Simulation summary

| Compound | Case | Functional | Remark | ¹⁷O C_Q [MHz] | EFG tensor asymmetry |
|---|---|---|---|---|---|
| amorphous InGaZnO4 of low density (4.75 g/cm³) | O atom (bonded to 2 Ga and 1 Zn; 2.92 Å from the defect) at an O vacancy (charge +2; the missing O was bonded to 2 In and 1 Ga; nearest metals In at 2.1 Å, In at 2.3 Å, Ga at 2.7 Å, Ga at 3.3 Å and Ga at 3.9 Å) | DFT (r2SCAN) | such values missed their lab check; a learned potential made the glass; the sign means little, as η is near 1 | -4.83 | 0.98 |